Task: estimate the G₀W₀@HSE06 result for rhombohedral thallium chromium sulfide (TlCrS₂) in R3m (start: HSE06).
Answer: band gap by G0W0 from HSE06 0.79 eV, least direct gap within one spin by G0W0 from HSE06 2.19 eV, splitting of the conduction edge between the spins by G0W0 from HSE06 0.24 eV and splitting of the valence edge between the spins by G0W0 from HSE06 0.15 eV